compound; symmetry; functional; average volume per atom [A^3/atom]
MgSc2N; P63/mmc; DFT (PBEsol); 17.4